First-principles data

| crystal | symmetry | case | functional | remark | result |
|---|---|---|---|---|---|
| orthorhombic Ti2IrRh3Sn2 | #21 | - | PET-MAD-S 1.6 (machine-learned potential) | - | G_Hill 73.60 GPa; VRH-averaged elastic modulus E 194.6 GPa; maximum zone-centre vibrational frequency of the computational cell 286.9 cm⁻¹; excess enthalpy over a mechanical mixture of I4/mmm TiRh2Sn and I4/mmm TiIr2Sn 0.117 meV atom⁻¹; ν (Hill average) 0.322; longitudinal acoustic velocity (polycrystalline average) 5.030 km s⁻¹ |
| rhombohedral Mg4ZnSe5 | #160 | - | SevenNet-l3i5 (machine-learned potential) | - | lowest ω_opt(Γ) (< 0 if imaginary) 34.43 cm⁻¹ |
| cubic Cd4SeO3 | #215 | - | DFT (PBEsol) | - | G_Hill 12.82 GPa; VRH-averaged elastic modulus E 36.66 GPa; maximum zone-centre vibrational frequency of the computational cell 409.8 cm⁻¹; excess enthalpy over a mechanical mixture of F-43m CdSe and F-43m CdO 69.25 meV atom⁻¹; ν (Hill average) 0.429; longitudinal acoustic velocity (polycrystalline average) 4.030 km s⁻¹ |
| tetragonal Fr2WOCl5 | #107 | +2% biaxial strain in the (001) plane | r2SCAN meta-GGA | doubtful: two programs disagree under PBEsol | shortest W–neighbor distance in the first coordination shell 1.702 angstrom; longest W–X distance (X = first-shell neighbor) 1.702 angstrom |